Compound & Symmetry & Case & Functional & Remark & Surface energy γ [J m⁻²] \\
\hline
(010) ordered Sn₀.₅Ge₀.₅O₂ surface & Cmmm & 13.1 Å film & PBEsol & - & 1.1 \\
(001) BaSi surface & Cmcm & 6.2 Å film & PBE & - & 0.6 \\
(110) YPaO₄ surface & I4₁/amd & 7.5 Å film & optB86b-vdW & doubtful: it includes the strain energy of another functional's geometry & 1.5 \\
(10-10) MgSn₂Br₆ surface & P-31m & 6.1 Å film & vdW-DF-C09 & doubtful: it includes the strain energy of another functional's geometry & 0.3 \\
(010) ordered In₀.₅Al₀.₅N surface & Pmc2₁ & 11.6 Å film & PBE & - & 1.4 \\
(110) SrCaPCl surface & P4/mmm & 15.2 Å film & PBE & doubtful: it includes the strain energy of another functional's geometry & 0.3 \\
(10-10) LiAuF₆ surface & R-3 & 5.8 Å film & PBE & doubtful: it includes the strain energy of another functional's geometry & 0.6 \\
(110) ordered TiSi₀.₅Ge₀.₅ surface & P2/m & 4.5 Å film & r2SCAN & doubtful: it includes the strain energy of another functional's geometry & 1.3 \\
(10-10) NbMn surface & R-3m & 5.2 Å film & PBE & doubtful & 1.7 \\
(100) LaFeSi surface & P4/nmm & 12.1 Å film & MACE-MPA-0 (machine-learned potential) & - & 1.2 \\
(110) ordered PbS₀.₅Se₀.₅ surface & P4/mmm & 12.0 Å film & r2SCAN & doubtful: it includes the strain energy of another functional's geometry & 0.2 \\
thortveitite (Sc2Si2O7) & C2/m & (110) surface, 10.1 Å film & WC & doubtful: it includes the strain energy of another functional's geometry & 1.1 \\
(11-20) Ta₂CAl surface & R-3m & 6.2 Å film & PET-OMat-S (machine-learned potential) & - & 2.5 \\
(11-20) MgCd₂Zn₂Te₅ surface & R3m & 4.5 Å film & PET-OMat-S+D3(BJ) (machine-learned potential) & - & 0.4 \\
(11-20) WSiC₂ surface & P6₃mc & 6.2 Å film & SevenNet-l3i5 (machine-learned potential) & - & 2.5 \\
rutile SnO2 & P42/mnm & (100) surface, 4.8 Å film & RPBE+D3 & - & 1.2 \\